Computed values

DFT-r2SCAN gives Zn<sub>3</sub>In<sub>2</sub>Ga<sub>4</sub> [Fmmm, orthorhombic] a colour CIELAB (L*) of 95, a colour CIELAB (a*) of 0.00, a colour CIELAB (b*) of 0.00 and a colour CIELAB (C*) of 0.00.

DFT-r2SCAN gives ScPd<sub>6</sub>Sn<sub>2</sub> [C2/m, monoclinic] a colour CIELAB (L*) of 77, a colour CIELAB (a*) of 3, a colour CIELAB (b*) of 2 and a colour CIELAB (C*) of 4.

DFT-r2SCAN gives Mg2Ag2Zn [C2/m] a colour CIELAB (L*) of 86, a colour CIELAB (a*) of 0.00, a colour CIELAB (b*) of -6 and a colour CIELAB (C*) of 6.

DFT-r2SCAN gives Zr<sub>3</sub>Cu<sub>2</sub>Zn<sub>3</sub> [P-62m, hexagonal] a colour CIELAB (L*) of 80, a colour CIELAB (a*) of -2, a colour CIELAB (b*) of 2 and a colour CIELAB (C*) of 2.

DFT-r2SCAN predicts that YCu<sub>3</sub>Au<sub>2</sub> [P6/mmm, hexagonal] has a colour CIELAB (L*) of 80, a colour CIELAB (a*) of 0.00, a colour CIELAB (b*) of 9 and a colour CIELAB (C*) of 9.

DFT-r2SCAN predicts that TiFe<sub>6</sub>Ge [P4/mmm, tetragonal] has a colour CIELAB (L*) of 77, a colour CIELAB (a*) of 2, a colour CIELAB (b*) of -1 and a colour CIELAB (C*) of 2.

DFT-r2SCAN gives Cu3Ag [C2/m] a colour CIELAB (L*) of 86, a colour CIELAB (a*) of 1, a colour CIELAB (b*) of 10 and a colour CIELAB (C*) of 10.

DFT-r2SCAN predicts that HoIr<sub>2</sub>Si<sub>2</sub> [I4/mmm, tetragonal] has a colour CIELAB (L*) of 74, a colour CIELAB (a*) of 5, a colour CIELAB (b*) of 4 and a colour CIELAB (C*) of 6.